transition-state theory on r2SCAN+rVV10 run on isolated Ta(ads) at step B (triangular microfacet) of Ir(111) (remark: this method missed its lab check on barriers; the program warned about an electronic state) finished: rate per path of hopping along the step's foot (25 °C) = 0.00045 s⁻¹, rate per path of hopping along the step's foot (100 °C) = 0.59 s⁻¹, rate per path of hopping along the step's foot (250 °C) = 2100 s⁻¹, rate per path of hopping along the step's foot (400 °C) = 200000 s⁻¹